| Crystal | Space group | Case | Method | CRTA Seebeck coefficient α at an n-type carrier density of 10²⁰ cm⁻³ and 300 K [μV K⁻¹] | Constant-relaxation-time thermoelectric power for 10²⁰ holes/cm³ at room temperature [μV K⁻¹] |
|---|---|---|---|---|---|
| RaCu4SnSe4 | Amm2 | temperature: 300, doping: 20 | a constant relaxation time in r2SCAN with spin-orbit coupling | -131 | 179 |
| ZnBa$_2$As$_2$ | Ibam, no. 72 | temperature: 300, doping: 20 | a constant relaxation time in r2SCAN | -103 | 252 |
| In$_2$NaRbTe$_4$ | I422, no. 97 | temperature: 300, doping: 20 | a constant relaxation time in r2SCAN with spin-orbit coupling | -51 | 194 |
| Cu$_3$K$_3$Sb$_2$ | R$\bar{3}$m, no. 166 | temperature: 300, doping: 20 | a constant relaxation time in r2SCAN with spin-orbit coupling | -146 | 286 |